[DFT-PBEsol] Y3Ge5Br (Pmmn): B_0 = 68 GPa